First-principles data

| Compound | Case | Method | Remark | Harmonic frequency of the defect's highest localized mode with the host clamped [1/cm] | Average partial charge of that oxygen from Bader analysis [e] |
|---|---|---|---|---|---|
| one added water molecule (whole or as two hydroxyls) in amorphous InGaZnO4 of low density (4.75 g/cm³) | charge 0, as two hydroxyls, with O bonded to Zn at 2.01 Å, In at 2.29 Å, In at 2.30 Å, and O bonded to Ga at 1.91 Å, In at 2.35 Å | DFT (r2SCAN) | a learned potential made the glass | 3810 | -1.25 |